Simulation summary

Compound	Case	Functional	Remark	Result
amorphous Ga2O3	Ga atom (bonded to 4 O; 3.43 Å from the defect) (the lower in coupling of 2 such) at an O vacancy holding one H (charge -1; as H on metal; the missing O was bonded to 4 Ga; nearest metals Ga at 1.2 Å, Ga at 1.5 Å, Ga at 3.2 Å, Ga at 3.4 Å and Ga at 3.4 Å)	LAK on r2SCAN geometries	such values missed their lab check; a learned potential made the glass; metals trap two of the electrons, and in HSE06 such forms are almost never as stable as charge +1	⁷¹Ga quadrupolar coupling constant C_Q -25.6 MHz
(111) surface of silicon with one H atop every top-layer Si atom	etch step (*Si)3SiH + H2O(g) + H2O(g) → (*Si)2SiH(OH) + *SiH + H2O(g) (H2O breaking the Si-Si back bond, with a second H2O as the proton's relay), 1.15 nm^2 surface supercell	transition-state theory on ωB97M-V//r2SCAN+rVV10	r2SCAN+rVV10 missed its lab check on barriers	log10 k (k in s⁻¹) at 25 °C, starting from the adsorbed state -30.5; log10 k (k in s⁻¹) at 250 °C, starting from the adsorbed state -13.4; log10 k (k in s⁻¹) at 600 °C, starting from the adsorbed state -4.3
amorphous HfO2 with 6.7 OH per nm²	N atom (in C8H25HfN4; bonded to H, 2 C and Hf; donating an H bond to O) of reacted Hf(NMe2)4 (turned into C8H25HfN4 (with H from the slab, on Hf and O)), coverage 0.84 per nm²	r2SCAN ΔSCF on r2SCAN+rVV10 geometries	not checked against measurements; one small patch, and a learned potential made the glass; other products may be lower	N 1s binding energy shift relative to N bonded to 2 C and one Hf in gas-phase TDMAH 1.45 eV; initial-state term of ΔEB(N 1s), referenced to N coordinated to 2 C and Hf in the free Hf(NMe₂)₄ molecule 1.87 eV; final-state (FS) term of the N 1s CLS vs. N coordinated by 2 C and Hf in a free TDMAH molecule -0.42 eV
Σ57 (227)[1-10] symmetric tilt grain boundary in fcc Ir	-	LAK + Landauer transport	the same calculation in r2SCAN missed its lab check; may include another fault beside the boundary	Sharvin-corrected specific resistance 0.449 fΩ m²; mean electron reflectivity 47.5 %; Landauer–Büttiker conductance per unit area 1.059 ×10¹⁵ S/m²